{"compound": "tetragonal W3Si4", "space_group": "#139", "method": "HISS", "volume per atom [A^3/atom]": 13.5}